Relaxed structures from a DFT study of Bi on Ge's site next to C on Ge's site in Ge (Fd-3m)

They can include metastable forms and reference structures, such as a clean host or a free molecule. Learned potentials proposed many of the starting structures, and made any amorphous part.

A periodic cell (BiCGe214, charge -1), relaxed in HSE06:
216
Lattice="-16.9712 0.0001 0 -0.0001 16.9732 0 0 0 -16.9735" pbc="T T T"
Ge -1.78 9.291 -16.363
Ge -16.36 11.682 -16.363
Ge -16.27 0.695 -16.273
Ge -10.621 0.686 -16.273
Ge -4.945 0.703 -16.27
Ge -13.428 3.523 -16.262
Ge -2.115 3.54 -16.267
Ge -7.756 3.551 -16.273
Ge -10.593 6.358 -16.262
Ge -4.876 6.438 -16.285
Ge -7.766 9.201 -16.273
Ge -10.61 12.017 -16.267
Ge -4.939 12.04 -16.269
Ge -13.508 14.779 -16.285
Ge -7.773 14.848 -16.27
Ge -2.138 14.841 -16.269
Ge -16.237 6.347 -16.24
Ge -13.417 9.167 -16.24
Ge -3.414 10.609 -14.961
Ge -0.708 13.316 -14.961
Ge -12.018 2.106 -14.85
Ge -6.358 2.122 -14.857
Ge -0.705 2.117 -14.854
Ge -9.176 4.948 -14.85
Ge -3.526 4.965 -14.858
Ge -6.34 7.791 -14.863
Ge -9.187 10.607 -14.854
Ge -12.035 13.428 -14.858
Ge -14.86 16.243 -14.863
Ge -9.192 16.26 -14.857
Ge -14.835 4.927 -14.837
Ge -11.996 7.765 -14.837
Ge -0.678 7.755 -14.828
Ge -14.825 10.58 -14.828
Ge -6.362 13.43 -14.848
Ge -3.528 16.265 -14.848
Ge -4.876 9.212 -13.511
Ge -16.282 14.779 -13.511
Ge -13.441 0.689 -13.444
Ge -7.779 0.708 -13.447
Ge -2.118 0.706 -13.437
Ge -16.259 3.523 -13.43
Ge -10.602 3.532 -13.44
Ge -4.944 3.544 -13.45
Ge -13.427 6.357 -13.429
Ge -7.759 6.371 -13.444
Ge -2.11 6.356 -13.428
Ge -16.237 9.167 -13.419
Ge -10.593 9.19 -13.43
Ge -13.425 12.012 -13.428
Ge -7.776 12.021 -13.437
Ge -2.12 12.022 -13.443
Ge -10.614 14.847 -13.45
Ge -4.947 14.85 -13.439
Ge -6.323 10.603 -12.062
Ge -0.701 16.226 -12.062
Ge -14.847 2.106 -12.02
Ge -9.19 2.12 -12.025
Ge -3.53 2.13 -12.03
Ge -12.014 4.945 -12.017
Ge -0.698 4.945 -12.017
Ge -6.355 4.953 -12.025
Ge -14.835 7.765 -11.999
Ge -9.176 7.778 -12.02
Ge -3.526 7.786 -12.037
Ge -12.015 10.6 -12.017
Ge -0.698 10.6 -12.034
Ge -14.856 13.428 -12.037
Ge -9.2 13.432 -12.03
Ge -3.532 13.434 -12.026
Ge -12.023 16.258 -12.025
Ge -6.365 16.268 -12.032
Ge -16.27 0.686 -10.623
Ge -10.61 0.706 -10.613
Ge -4.952 0.716 -10.621
Ge -13.437 3.532 -10.604
Ge -7.777 3.54 -10.613
Ge -2.118 3.54 -10.612
Ge -16.259 6.358 -10.595
Ge -10.602 6.368 -10.604
Ge -4.944 6.378 -10.616
Ge -13.428 9.19 -10.595
Ge -7.756 9.2 -10.623
Ge -2.115 9.195 -10.613
Ge -16.264 12.017 -10.613
Ge -10.61 12.02 -10.612
Ge -4.947 12.022 -10.615
Ge -13.447 14.847 -10.616
Ge -2.12 14.849 -10.615
Ge -7.786 14.854 -10.621
Ge -12.022 2.12 -9.192
Ge -6.363 2.126 -9.198
Ge -0.702 2.132 -9.204
Ge -14.847 4.948 -9.178
Ge -9.19 4.952 -9.192
Ge -3.53 4.958 -9.202
Ge -12.018 7.778 -9.178
Ge -6.358 7.785 -9.194
Ge -0.705 7.782 -9.189
Ge -14.852 10.607 -9.189
Ge -9.202 10.604 -9.204
Ge -3.533 10.608 -9.197
Ge -12.028 13.432 -9.202
Ge -6.374 13.437 -9.21
Ge -0.706 13.435 -9.197
Ge -14.855 16.26 -9.194
Ge -9.196 16.266 -9.198
Ge -3.535 16.276 -9.21
Ge -13.444 0.708 -7.781
Ge -7.784 0.713 -7.785
Ge -2.125 0.729 -7.801
Ge -10.61 3.54 -7.778
Ge -4.952 3.549 -7.788
Ge -16.27 3.551 -7.758
Ge -13.441 6.371 -7.761
Ge -7.779 6.374 -7.781
Ge -2.118 6.365 -7.778
Ge -16.27 9.201 -7.767
Ge -10.621 9.2 -7.758
Ge -4.945 9.197 -7.775
Ge -13.434 12.021 -7.778
Ge -7.799 12.027 -7.801
Ge -2.12 12.023 -7.781
Ge -16.267 14.848 -7.775
Ge -10.619 14.854 -7.788
Ge -4.961 14.863 -7.803
Ge -14.855 2.122 -6.359
Ge -9.196 2.126 -6.365
Ge -3.535 2.138 -6.375
Ge -12.023 4.953 -6.356
Ge -6.365 4.959 -6.367
Ge -9.192 7.785 -6.359
Ge -3.528 7.775 -6.364
Ge -6.39 10.616 -6.392
Ge -14.845 13.43 -6.364
Ge -9.208 13.437 -6.375
Ge -3.549 13.451 -6.393
Ge -12.029 16.268 -6.367
Ge -6.37 16.273 -6.372
Ge -0.714 16.293 -6.392
Ge -0.701 4.989 -6.325
Ge -14.86 7.791 -6.342
Ge -12.059 10.603 -6.325
Ge -0.713 10.615 -6.348
Ge -10.619 0.716 -4.953
Ge -4.961 0.731 -4.962
Ge -7.786 3.549 -4.953
Ge -5 12.056 -5.002
Ge -7.801 14.863 -4.962
Ge -2.154 14.903 -5.002
Ge -16.267 0.703 -4.946
Ge -13.447 3.544 -4.945
Ge -2.119 3.543 -4.948
Ge -16.282 6.438 -4.877
Ge -10.614 6.378 -4.945
Ge -4.947 6.367 -4.949
Ge -13.508 9.212 -4.877
Ge -7.773 9.197 -4.946
Ge -2.138 9.197 -4.94
Ge -16.267 12.04 -4.94
Ge -10.613 12.022 -4.948
Ge -13.437 14.85 -4.949
Ge -3.63 10.613 -3.631
Ge -0.711 13.532 -3.631
Ge -12.028 2.13 -3.531
Ge -6.374 2.138 -3.536
Ge -0.706 2.125 -3.534
Ge -14.855 4.965 -3.527
Ge -9.2 4.958 -3.531
Ge -3.532 4.954 -3.533
Ge -12.035 7.786 -3.527
Ge -6.362 7.775 -3.529
Ge -9.195 10.608 -3.534
Ge -12.024 13.434 -3.533
Ge -6.391 13.451 -3.55
Ge -14.845 16.265 -3.529
Ge -9.208 16.276 -3.536
Ge -3.549 16.294 -3.55
Ge -0.707 7.888 -3.415
Ge -14.958 10.61 -3.415
Ge -5 14.903 -2.155
Ge -13.434 0.706 -2.119
Ge -7.799 0.729 -2.125
Ge -2.12 0.709 -2.121
Ge -16.264 3.54 -2.116
Ge -10.61 3.54 -2.119
Ge -4.947 3.543 -2.12
Ge -13.425 6.356 -2.111
Ge -7.776 6.365 -2.119
Ge -2.12 6.371 -2.121
Ge -10.61 9.195 -2.116
Ge -4.939 9.197 -2.139
Ge -13.441 12.022 -2.121
Ge -7.779 12.023 -2.121
Ge -16.267 14.841 -2.139
Ge -10.613 14.849 -2.12
Bi -1.915 11.818 -1.917
Ge -16.36 9.291 -1.781
Ge -14.852 2.117 -0.706
Ge -9.202 2.132 -0.703
Ge -3.533 2.125 -0.706
Ge -12.015 4.945 -0.699
Ge -6.323 4.989 -0.702
Ge -0.698 4.961 -0.699
Ge -14.825 7.755 -0.679
Ge -9.187 7.782 -0.705
Ge -3.414 7.889 -0.708
Ge -12.031 10.6 -0.699
Ge -6.346 10.615 -0.714
Ge -14.958 13.316 -0.708
Ge -9.195 13.435 -0.706
Ge -3.63 13.532 -0.712
Ge -12.059 16.226 -0.702
Ge -0.713 16.249 -0.714
Ge -6.39 16.293 -0.714
C -0.263 10.165 -0.264

A periodic cell (BiCGe214, charge +1), relaxed in HSE06:
216
Lattice="-16.9712 0.0001 0 -0.0001 16.9732 0 0 0 -16.9735" pbc="T T T"
Ge -16.268 0.711 -16.268
Ge -10.607 0.708 -16.267
Ge -4.951 0.71 -16.265
Ge -13.433 3.533 -16.269
Ge -7.778 3.537 -16.265
Ge -16.26 6.338 -16.287
Ge -10.604 6.364 -16.265
Ge -4.945 6.369 -16.254
Ge -13.435 9.185 -16.267
Ge -2.121 9.195 -16.273
Ge -16.268 12.019 -16.281
Ge -10.603 12.019 -16.268
Ge -4.977 12.027 -16.287
Ge -13.434 14.853 -16.267
Ge -7.781 14.854 -16.269
Ge -2.13 14.852 -16.267
Ge -2.125 3.564 -16.236
Ge -7.75 9.191 -16.236
Ge -12.017 2.122 -14.851
Ge -0.71 2.124 -14.851
Ge -14.849 4.942 -14.853
Ge -0.727 7.732 -14.885
Ge -14.844 10.629 -14.857
Ge -9.191 10.605 -14.851
Ge -3.583 10.588 -14.885
Ge -12.015 13.44 -14.855
Ge -6.373 13.438 -14.853
Ge -0.686 13.442 -14.857
Ge -14.847 16.272 -14.855
Ge -9.192 16.27 -14.851
Ge -6.361 2.128 -14.848
Ge -9.186 4.954 -14.848
Ge -3.534 5 -14.8
Ge -12.019 7.777 -14.848
Ge -6.315 7.781 -14.8
Ge -3.539 16.269 -14.848
Ge -16.181 9.057 -13.52
Ge -2.259 12.106 -13.52
Ge -13.433 0.711 -13.434
Ge -7.782 0.716 -13.435
Ge -2.126 0.712 -13.436
Ge -16.263 3.531 -13.438
Ge -10.598 3.533 -13.435
Ge -4.946 3.544 -13.43
Ge -13.415 6.338 -13.441
Ge -7.77 6.369 -13.43
Ge -10.602 9.189 -13.436
Ge -13.421 12.019 -13.434
Ge -7.784 12.024 -13.438
Ge -16.268 14.866 -13.434
Ge -10.603 14.854 -13.434
Ge -4.977 14.872 -13.441
Ge -2.119 6.429 -13.348
Ge -4.885 9.197 -13.348
Ge -14.851 2.124 -12.02
Ge -9.179 2.136 -12.017
Ge -3.537 2.124 -12.018
Ge -12.011 4.938 -12.017
Ge -0.705 4.942 -12.025
Ge -6.329 4.985 -12.018
Ge -14.817 7.732 -12.003
Ge -9.19 7.778 -12.018
Ge -12.011 10.605 -12.019
Ge -6.373 10.61 -12.025
Ge -14.844 13.443 -12.044
Ge -9.191 13.436 -12.02
Ge -3.583 13.47 -12.003
Ge -12.017 16.27 -12.021
Ge -6.377 16.277 -12.017
Ge -0.711 16.276 -12.019
Bi -0.868 10.447 -11.862
Ge -3.379 7.936 -11.794
Ge -16.265 0.712 -10.604
Ge -10.6 0.715 -10.604
Ge -4.951 0.708 -10.606
Ge -2.126 3.539 -10.604
Ge -13.466 3.564 -10.605
Ge -7.756 3.559 -10.604
Ge -16.354 6.43 -10.611
Ge -10.606 6.364 -10.606
Ge -4.911 6.404 -10.58
Ge -13.429 9.195 -10.609
Ge -7.775 9.189 -10.604
Ge -4.885 11.933 -10.611
Ge -10.602 12.021 -10.604
Ge -7.75 14.821 -10.605
Ge -13.435 14.853 -10.6
Ge -2.121 14.858 -10.609
C -2.23 9.085 -10.5
Ge -16.181 12.106 -10.471
Ge -0.936 7.936 -9.35
Ge -3.38 10.379 -9.35
Ge -12.036 2.135 -9.195
Ge -6.367 2.119 -9.191
Ge -0.712 2.124 -9.192
Ge -9.195 4.948 -9.191
Ge -3.549 4.938 -9.181
Ge -14.902 5 -9.196
Ge -12.021 7.777 -9.191
Ge -6.377 7.766 -9.181
Ge -9.19 10.603 -9.192
Ge -12.019 13.433 -9.191
Ge -6.315 13.385 -9.196
Ge -14.854 16.269 -9.191
Ge -9.18 16.251 -9.195
Ge -3.538 16.266 -9.191
Ge -14.817 10.588 -9.146
Ge -0.727 13.47 -9.146
Ge -13.437 0.71 -7.779
Ge -7.779 0.702 -7.78
Ge -2.124 0.708 -7.778
Ge -16.272 3.544 -7.783
Ge -10.612 3.535 -7.78
Ge -4.96 3.525 -7.77
Ge -13.448 6.369 -7.784
Ge -7.789 6.355 -7.77
Ge -2.15 6.404 -7.819
Ge -16.354 9.197 -7.844
Ge -10.606 9.192 -7.778
Ge -4.911 9.165 -7.819
Ge -2.119 11.933 -7.844
Ge -13.415 12.027 -7.753
Ge -7.77 12.015 -7.783
Ge -4.946 14.839 -7.784
Ge -16.26 14.872 -7.753
Ge -10.604 14.85 -7.779
Ge -14.854 2.128 -6.368
Ge -9.196 2.119 -6.365
Ge -3.538 2.119 -6.362
Ge -6.37 4.945 -6.359
Ge -12.028 4.953 -6.368
Ge -0.712 4.985 -6.4
Ge -14.902 7.781 -6.414
Ge -9.195 7.777 -6.362
Ge -3.549 7.766 -6.353
Ge -12.011 10.602 -6.353
Ge -6.329 10.603 -6.4
Ge -0.705 10.61 -6.357
Ge -14.849 13.438 -6.356
Ge -9.186 13.433 -6.368
Ge -3.534 13.385 -6.414
Ge -12.02 16.267 -6.366
Ge -6.361 16.259 -6.368
Ge -0.713 16.277 -6.353
Ge -13.437 3.537 -4.951
Ge -2.126 3.559 -4.973
Ge -16.272 6.369 -4.959
Ge -13.466 9.191 -4.979
Ge -7.756 9.19 -4.973
Ge -2.126 9.189 -4.954
Ge -4.946 12.015 -4.959
Ge -7.778 14.85 -4.951
Ge -2.125 14.821 -4.979
Ge -16.266 0.716 -4.947
Ge -10.608 0.706 -4.95
Ge -4.95 0.702 -4.95
Ge -7.783 3.532 -4.946
Ge -10.612 6.365 -4.95
Ge -4.96 6.355 -4.94
Ge -16.263 12.024 -4.945
Ge -10.599 12.021 -4.947
Ge -13.433 14.854 -4.948
Ge -0.713 2.136 -3.55
Ge -9.179 10.602 -3.55
Ge -12.022 2.122 -3.537
Ge -6.364 2.119 -3.533
Ge -3.538 4.948 -3.534
Ge -14.854 4.954 -3.543
Ge -9.196 4.951 -3.533
Ge -12.037 7.781 -3.549
Ge -6.367 7.777 -3.534
Ge -0.712 7.778 -3.539
Ge -14.851 10.606 -3.538
Ge -3.537 10.603 -3.539
Ge -12.017 13.437 -3.537
Ge -6.361 13.433 -3.543
Ge -0.71 13.436 -3.538
Ge -14.85 16.27 -3.537
Ge -9.192 16.265 -3.537
Ge -3.534 16.251 -3.549
Ge -13.435 0.708 -2.122
Ge -7.779 0.706 -2.121
Ge -2.126 0.714 -2.129
Ge -16.266 3.533 -2.13
Ge -10.608 3.535 -2.121
Ge -4.95 3.535 -2.117
Ge -13.437 6.364 -2.125
Ge -7.779 6.365 -2.117
Ge -2.124 6.364 -2.123
Ge -16.265 9.19 -2.127
Ge -10.6 9.189 -2.129
Ge -4.951 9.192 -2.123
Ge -13.433 12.019 -2.126
Ge -7.782 12.021 -2.13
Ge -2.126 12.021 -2.127
Ge -4.951 14.85 -2.125
Ge -16.268 14.854 -2.126
Ge -10.607 14.852 -2.122
Ge -14.85 2.122 -0.711
Ge -9.192 2.122 -0.706
Ge -3.534 2.135 -0.692
Ge -0.713 4.938 -0.718
Ge -12.02 4.951 -0.708
Ge -6.361 4.953 -0.701
Ge -14.853 7.777 -0.71
Ge -9.18 7.781 -0.692
Ge -3.538 7.777 -0.707
Ge -12.017 10.607 -0.711
Ge -6.377 10.602 -0.718
Ge -0.711 10.605 -0.717
Ge -14.847 13.44 -0.713
Ge -9.192 13.437 -0.711
Ge -3.539 13.433 -0.71
Ge -12.02 16.267 -0.709
Ge -6.363 16.267 -0.708
Ge -0.709 16.27 -0.711

A periodic cell (BiCGe214, charge +1), relaxed in HSE06:
216
Lattice="-16.9712 0.0001 0 -0.0001 16.9732 0 0 0 -16.9735" pbc="T T T"
Ge -1.891 9.349 -16.421
Ge -16.419 11.793 -16.421
Ge -16.26 0.707 -16.263
Ge -10.619 0.691 -16.267
Ge -4.945 0.709 -16.262
Ge -13.432 3.533 -16.263
Ge -7.762 3.548 -16.267
Ge -2.116 3.538 -16.264
Ge -16.25 6.352 -16.252
Ge -10.604 6.361 -16.263
Ge -4.897 6.413 -16.267
Ge -13.422 9.18 -16.252
Ge -7.778 9.19 -16.263
Ge -10.609 12.017 -16.264
Ge -13.484 14.799 -16.267
Ge -7.78 14.847 -16.262
Ge -4.982 12.002 -16.218
Ge -2.1 14.883 -16.218
Ge -12.019 2.116 -14.851
Ge -6.362 2.124 -14.85
Ge -9.186 4.949 -14.851
Ge -3.527 4.958 -14.854
Ge -6.351 7.783 -14.855
Ge -0.678 7.817 -14.89
Ge -14.888 10.579 -14.89
Ge -3.445 10.61 -14.915
Ge -0.709 13.346 -14.915
Ge -12.029 13.429 -14.854
Ge -14.853 16.253 -14.855
Ge -9.195 16.264 -14.85
Ge -0.704 2.122 -14.85
Ge -14.839 4.939 -14.841
Ge -12.01 7.769 -14.841
Ge -9.193 10.605 -14.85
Ge -6.384 13.44 -14.824
Ge -3.539 16.286 -14.824
Ge -2.115 6.399 -13.471
Ge -4.897 9.195 -13.486
Ge -13.469 12.017 -13.471
Ge -16.265 14.799 -13.486
Ge -13.437 0.699 -13.439
Ge -7.778 0.707 -13.437
Ge -2.114 0.717 -13.424
Ge -16.26 3.533 -13.434
Ge -10.603 3.532 -13.437
Ge -4.945 3.542 -13.44
Ge -13.429 6.358 -13.431
Ge -7.77 6.367 -13.439
Ge -16.25 9.18 -13.424
Ge -10.604 9.19 -13.434
Ge -7.788 12.016 -13.424
Ge -2.122 12.023 -13.428
Ge -10.612 14.847 -13.44
Ge -4.95 14.852 -13.427
Ge -6.333 10.604 -12.05
Ge -0.703 16.235 -12.05
Ge -14.849 2.116 -12.021
Ge -9.191 2.12 -12.021
Ge -3.533 2.129 -12.019
Ge -12.016 4.945 -12.018
Ge -6.361 4.95 -12.023
Ge -0.702 4.972 -12.044
Ge -14.839 7.769 -12.011
Ge -9.186 7.779 -12.021
Ge -3.527 7.782 -12.03
Ge -12.042 10.603 -12.044
Ge -0.701 10.602 -12.025
Ge -14.852 13.429 -12.03
Ge -9.2 13.434 -12.019
Ge -3.536 13.437 -12.016
Ge -12.021 16.263 -12.023
Ge -6.366 16.268 -12.019
Ge -16.264 0.691 -10.62
Ge -10.606 0.706 -10.608
Ge -4.948 0.71 -10.608
Ge -13.435 3.532 -10.605
Ge -7.777 3.536 -10.608
Ge -2.114 3.549 -10.621
Ge -16.26 6.361 -10.605
Ge -10.603 6.364 -10.605
Ge -4.945 6.367 -10.614
Ge -13.432 9.19 -10.605
Ge -7.762 9.194 -10.62
Ge -2.116 9.191 -10.61
Ge -16.261 12.017 -10.61
Ge -10.62 12.016 -10.621
Ge -4.948 12.019 -10.609
Ge -13.438 14.847 -10.614
Ge -2.118 14.85 -10.609
Ge -7.781 14.85 -10.608
Ge -12.019 2.12 -9.192
Ge -6.363 2.121 -9.193
Ge -0.701 2.128 -9.2
Ge -14.849 4.949 -9.188
Ge -9.191 4.949 -9.192
Ge -3.533 4.946 -9.201
Ge -12.019 7.779 -9.188
Ge -6.362 7.778 -9.196
Ge -0.704 7.777 -9.194
Ge -14.847 10.605 -9.194
Ge -9.199 10.603 -9.2
Ge -3.533 10.603 -9.198
Ge -12.017 13.434 -9.201
Ge -6.366 13.433 -9.197
Ge -0.702 13.435 -9.198
Ge -14.848 16.264 -9.196
Ge -9.192 16.265 -9.193
Ge -3.531 16.267 -9.197
Ge -13.435 0.707 -7.779
Ge -7.779 0.708 -7.78
Ge -2.119 0.71 -7.782
Ge -16.264 3.548 -7.763
Ge -10.606 3.536 -7.778
Ge -4.948 3.536 -7.783
Ge -13.437 6.367 -7.772
Ge -7.778 6.365 -7.779
Ge -2.114 6.351 -7.789
Ge -16.26 9.19 -7.779
Ge -10.619 9.194 -7.763
Ge -4.945 9.19 -7.781
Ge -13.422 12.016 -7.789
Ge -7.781 12.02 -7.782
Ge -2.117 12.018 -7.788
Ge -16.26 14.847 -7.781
Ge -10.607 14.85 -7.783
Ge -4.952 14.854 -7.785
Ge -14.848 2.124 -6.363
Ge -9.192 2.121 -6.364
Ge -3.531 2.125 -6.366
Ge -6.366 4.947 -6.367
Ge -12.021 4.95 -6.362
Ge -14.853 7.783 -6.352
Ge -9.195 7.778 -6.363
Ge -3.539 7.752 -6.385
Ge -6.364 10.599 -6.365
Ge -0.707 10.608 -6.37
Ge -14.822 13.44 -6.385
Ge -9.196 13.433 -6.366
Ge -3.531 13.433 -6.379
Ge -12.017 16.268 -6.367
Ge -6.364 16.266 -6.365
Ge -0.698 16.266 -6.365
Ge -0.703 4.978 -6.334
Ge -12.048 10.604 -6.334
Ge -4.952 0.712 -4.953
Ge -4.95 6.355 -4.951
Ge -2.1 9.145 -4.982
Ge -16.215 12.002 -4.982
Ge -4.954 12.043 -4.955
Ge -13.425 14.852 -4.951
Ge -7.783 14.854 -4.953
Ge -2.141 14.856 -4.955
Ge -16.26 0.709 -4.946
Ge -10.606 0.71 -4.949
Ge -13.438 3.542 -4.946
Ge -7.781 3.536 -4.949
Ge -2.118 3.537 -4.949
Ge -16.265 6.413 -4.898
Ge -10.612 6.367 -4.946
Ge -13.484 9.195 -4.898
Ge -7.78 9.19 -4.946
Ge -10.608 12.019 -4.949
Ge -3.617 10.47 -3.618
Ge -0.569 13.519 -3.618
Ge -12.017 2.129 -3.533
Ge -6.365 2.125 -3.532
Ge -0.702 2.125 -3.534
Ge -9.2 4.946 -3.533
Ge -3.536 4.944 -3.536
Ge -14.852 4.958 -3.528
Ge -12.029 7.782 -3.528
Ge -6.384 7.752 -3.539
Ge -9.196 10.603 -3.534
Ge -12.015 13.437 -3.536
Ge -6.378 13.433 -3.532
Ge -14.822 16.286 -3.539
Ge -9.195 16.267 -3.532
Ge -3.531 16.28 -3.532
Ge -0.709 7.843 -3.445
Ge -14.913 10.61 -3.445
Ge -13.422 0.717 -2.115
Ge -7.781 0.71 -2.119
Ge -2.117 0.716 -2.117
Ge -16.261 3.538 -2.116
Ge -10.62 3.549 -2.115
Ge -4.948 3.537 -2.118
Ge -13.469 6.399 -2.116
Ge -7.788 6.352 -2.115
Ge -2.122 6.355 -2.122
Ge -4.982 9.145 -2.101
Ge -10.609 9.191 -2.116
Ge -13.426 12.023 -2.122
Ge -7.787 12.018 -2.117
Ge -10.608 14.85 -2.118
Ge -16.215 14.883 -2.101
Ge -4.954 14.856 -2.142
Bi -1.959 11.86 -1.959
Ge -16.419 9.349 -1.891
Ge -14.847 2.122 -0.704
Ge -9.199 2.128 -0.702
Ge -3.533 2.125 -0.702
Ge -12.042 4.972 -0.702
Ge -6.333 4.978 -0.703
Ge -0.701 4.953 -0.701
Ge -14.888 7.818 -0.678
Ge -9.193 7.777 -0.704
Ge -3.445 7.843 -0.709
Ge -12.023 10.602 -0.701
Ge -6.369 10.608 -0.707
Ge -14.913 13.347 -0.709
Ge -9.196 13.435 -0.702
Ge -12.048 16.235 -0.703
Ge -6.364 16.266 -0.698
Ge -0.707 16.271 -0.707
C -0.597 10.499 -0.598
Ge -3.618 13.519 -0.569
